First-principles data

At the LDA on r2SCAN+rVV10 geometries level, a freestanding (100)-oriented Hf₀.₅Zr₀.₅O₂ thin film 6 cation layers thick, cut from the ferroelectric orthorhombic Pca2_1 phase (polar axis c, Hf and Zr in alternate planes, 1×2 cell, bare, doped with 2 Lu for Hf and 1 O vacancy per 51 Å² cell, dopants in the second cation layer at the face with the lower vacuum level before doping) (remark: not checked against measurements; the doped film is only metastable) shows an energy of solution of Lu from cubic bixbyite Lu₂O₃, releasing monoclinic HfO₂ of 0.283 eV per Lu and a Δ(ΔE_vac) on doping (higher minus lower vacuum-level face of the undoped film) of -0.48 eV.